Simulation summary

| Crystal | Space group | System | expt. | Functional | Result |
|---|---|---|---|---|---|
| LiAl3 | R-3m | spin-orbit: if heavy | - | anisotropic Eliashberg theory in r²SCAN | r2SCAN superconducting critical temperature from the anisotropic Eliashberg equations with any spin–orbit coupling (SOC) correction applied 2.0 K |
| KInGaAlS4 | #15 | - | - | HSEsol | average volume per atom 24.3 A^3/atom |
| BaMgSnWO6 | #160 | - | - | HSE06 | calculated Eg (direct) 3.45 eV |
| Be2V2O7 | Pmn21 | temperature: 300 | - | Boltzmann equation in PET-MAD, on a structure that the potential relaxed and DFT didn't | off-diagonal share of the lattice thermal conductivity at 300 K in an MLIP-based BTE calculation 5.24 %; relative contribution of four-phonon processes to the scattering of heat-carrying modes at 300 K, from the Boltzmann transport equation with a machine-learned potential 17.7 %; phonon MFP at 50% of cumulative κL at 300 K from the Boltzmann transport equation with an MLIP 37.9 nm; MLIP lattice thermal conductivity in the a direction at 300 K from the phonon BTE 3.99 W/(m K); phononic thermal conductivity κph parallel to the crystallographic b axis at 300 K from the BTE with a machine learning potential (MLP) 5.67 W/(m K); lattice thermal conductivity along the c axis at 300 K (BTE, MLIP) 6.22 W/(m K) |
| Al2(CN2)3 | #167 | - | - | r²SCAN+rVV10 | E_f -0.57 eV per atom |
| wolframite-type ScTaO4 | - | - | - | r²SCAN | optical dielectric constant calculated with r2SCAN 4.66 |
| Zr6PtPb2 | P-62m | - | - | isotropic Eliashberg theory in r²SCAN | superconducting critical temperature Tc from the isotropic Eliashberg equations 1.1 K |
| MgPdSn | F-43m | - | - | r²SCAN | magnetization M 0.00 μB per atom |
| lizardite-1T (Mg3Si2O5(OH)4) | - | - | - | HSE06 | calculated band-gap energy 6.28 eV |
| TlPb2BiAsF5 | R3m | no spin | - | rev-vdW-DF2 | average volume per atom 21.9 A^3/atom |
| CsGaSO3Cl3F | P1 | - | - | r²SCAN+rVV10 | mass density 2.87 g cm⁻³; formation energy ΔEcp relative to the most competing phases 35 meV atom⁻¹; cohesive energy 3.76 eV per atom |
| IrSi2 | #225 | - | - | r²SCAN+rVV10 | average volume per atom 15.2 A^3/atom |
| LiGa3SnP4 | P3m1 | temperature: 300 | - | Boltzmann equation in PET-MAD, on a structure that the potential relaxed and DFT didn't | average lattice thermal conductivity at 300 K from the Boltzmann transport equation with a machine-learned potential 15.29 W/(m K); maximum directional lattice thermal conductivity κ_lat at T = 300 K (BTE with MLIP force constants) 21.30 W/(m K); min. principal κL (300 K, BTE, MLIP) 3.25 W/(m K); κL,max/κL,min at 300 K (MLIP, BTE) 6.55; orientation-averaged phonon thermal conductivity at 300 K excluding phonon-isotope scattering (BTE with MLIP force constants) 16.15 W/(m K); mean relative phonon linewidth at 300 K (BTE, machine-learning potential) 1.25 % |
| 2H-MoTe2 | #194 | - | band gap 1.0 eV (2H) | HSE06 with spin-orbit coupling | calculated band-gap energy 1.17 eV |
| Mg3Nb6O11 | #164 | - | - | HSE06 | lattice contribution to the a-axis thermal conductivity at 300 K (HSE06 + BTE) 20.92 W/(m K); BTE-calculated LTC along the b axis at 300 K using HSE06 20.92 W/(m K); lattice thermal cond. κ_latt ∥ c (T = 300 K, HSE06, Boltzmann eq.) 17.13 W/(m K); cutoff MFP giving half of the total lattice thermal conductivity at 300 K by the BTE with the HSE06 hybrid functional 117.1 nm; mean lattice contribution to the thermal conductivity at 300 K with all elements monoisotopic (Boltzmann equation, HSE06) 19.87 W/(m K); proportion of heat-carrying phonon scattering due to 4-phonon interactions at 300 K (Peierls-Boltzmann equation, HSE06 hybrid functional) 1.8 % |
| Mg3Se4 | #18 | - | - | r²SCAN+rVV10 | E_f -1.15 eV per atom |